DFT results

initially bare Ge(100), with buckled dimers (p(2×2)), after adsorbing 6.3 O per nm², 1.28 nm² cell by r²SCAN+rVV10 (remark: a rebuilt layer, which a real surface needn't reach; from a provisional projection) -> mean ICOHP for O-Ge pairs where the added O binds to 2 Ge -7.33 eV, avg. O-Ge bond order from ICOBI, added O on 2 Ge 0.80